At the r2SCAN+U+rVV10 level, In2CrF6 (space group C2/m) shows an avg. Bader charge (In) of 1.22 e, an avg. Bader charge (Cr) of 2.07 e and an avg. Bader charge (F) of -0.75 e.
At the r2SCAN+rVV10 level, SbPCl4F6 (space group P4/n) shows an E$_f$ of -1.89 eV atom⁻¹.
According to r2SCAN, antimony-121 Mössbauer spectra of tetragonal Rh$_4$Sb$_3$ScSr$_2$ (space group P-4m2, no. 115) has a ⟨δ⟩ relative to InSb of 2.11 mm/s.
At the r2SCAN level, tetragonal Al$_5$CaNi (space group P4/mmm, no. 123) shows an interband ε$_2$ at 3 eV of 20 and an interband ε$_2$ at 5 eV of 6.6.